Calculated properties

crystal, space group, case, observed, theory, remark, static dielectric constant
MgAs2, "I4122, No. 98", -, -, SG4, doubtful, 17.0
CaCdSi2O6, "P4/mmm, No. 123", 1/1 superlattice, -, PBEsol, -, 25.3
Ag2AlGaO4, R-3m, 1 + 1 superlattice, -, r²SCAN+D3(BJ), -, 10.3
YLuBi2O8, "C2, No. 5", 1/1 superlattice, -, PBEsol, doubtful, 22.2
NbIrSi, F-43m, -, -, PBEsol, doubtful, 29.6
B1 potassium bromide, -, -, static permittivity = 4.78 (NaCl structure), AM05, -, 5.9
MgP2, "I4122, No. 98", -, -, PBEsol, doubtful, 12.7
ordered KBr0.5Cl0.5, "P4/mmm, No. 123", 1/1 superlattice, -, r²SCAN+D4, -, 5.0
ScNbO4, P21212, -, -, PBEsol, -, 79.7
Ag2ScAlO4, P2/m, 1 + 1 superlattice, -, PBEsol, -, 12.4
ordered LuTa0.5Nb0.5O4, "P-1, No. 2", 2/2 superlattice, -, PBEsol, -, 20.6